First-principles data

r²SCAN+rVV10 run on Ca4S3 (R-3m) finished: relaxation strain of the exfoliated layer = -0.6 %, d_interlayer (bulk) = 13.09 Å, minimum interatomic separation between neighbouring layers = 3.96 Å
r²SCAN+rVV10 run on Pd5SbSe2 (I4/mmm) finished: relaxation strain of the exfoliated layer = -0.3 %, d_interlayer (bulk) = 8.86 Å, minimum interatomic separation between neighbouring layers = 3.58 Å
r²SCAN+rVV10 run on Sr2PtZn (R3m) finished: relaxation strain of the exfoliated layer = 0.6 %, d_interlayer (bulk) = 7.77 Å, minimum interatomic separation between neighbouring layers = 4.56 Å
r²SCAN+rVV10 run on ordered Ta2Se0.5S0.5 (P4mm) finished: relaxation strain of the exfoliated layer = 0.0 %, d_interlayer (bulk) = 9.62 Å, minimum interatomic separation between neighbouring layers = 3.49 Å
r²SCAN+rVV10 run on calcium hydride bromide (P4/nmm) finished: relaxation strain of the exfoliated layer = -1.1 %, d_interlayer (bulk) = 7.87 Å, minimum interatomic separation between neighbouring layers = 3.81 Å
r²SCAN+rVV10 run on ThHTeBr (R3m) finished: relaxation strain of the exfoliated layer = 0.0 %, d_interlayer (bulk) = 7.20 Å, minimum interatomic separation between neighbouring layers = 4.00 Å
r²SCAN+rVV10 run on TaPd2Se3 (P2_1/m) finished: relaxation strain of the exfoliated layer = -0.2 %, d_interlayer (bulk) = 6.27 Å, minimum interatomic separation between neighbouring layers = 3.39 Å
r²SCAN+rVV10 run on BiGaSe (P3m1) finished: relaxation strain of the exfoliated layer = 0.0 %, d_interlayer (bulk) = 7.40 Å, minimum interatomic separation between neighbouring layers = 4.03 Å
r²SCAN+rVV10 run on TaBS (R-3m) finished: relaxation strain of the exfoliated layer = 0.0 %, d_interlayer (bulk) = 9.49 Å, minimum interatomic separation between neighbouring layers = 3.61 Å
r²SCAN+rVV10 run on ErTmGeI2 (R3m) finished: relaxation strain of the exfoliated layer = 0.0 %, d_interlayer (bulk) = 10.45 Å, minimum interatomic separation between neighbouring layers = 4.21 Å
r²SCAN+rVV10 run on Ba2Ni (P6_3mc) finished: relaxation strain of the exfoliated layer = 0.4 %, d_interlayer (bulk) = 7.30 Å, minimum interatomic separation between neighbouring layers = 4.74 Å
r²SCAN+rVV10 run on Ag2AuS2 (I4/mmm) finished: relaxation strain of the exfoliated layer = -0.4 %, d_interlayer (bulk) = 7.69 Å, minimum interatomic separation between neighbouring layers = 3.09 Å
r²SCAN+rVV10 run on TaSe (R-3m) finished: relaxation strain of the exfoliated layer = -0.2 %, d_interlayer (bulk) = 8.79 Å, minimum interatomic separation between neighbouring layers = 3.72 Å
r²SCAN+rVV10 run on indium zinc sulfide (R3m) finished: relaxation strain of the exfoliated layer = 0.0 %, d_interlayer (bulk) = 12.22 Å, minimum interatomic separation between neighbouring layers = 3.37 Å
r²SCAN+rVV10 run on TaTe5 (Cmcm) finished: relaxation strain of the exfoliated layer = 0.3 %, d_interlayer (bulk) = 7.14 Å, minimum interatomic separation between neighbouring layers = 4.11 Å
r²SCAN+U+rVV10 run on MgMnBr4 (P2/m) finished: relaxation strain of the exfoliated layer = 0.0 %, d_interlayer (bulk) = 6.26 Å, minimum interatomic separation between neighbouring layers = 3.92 Å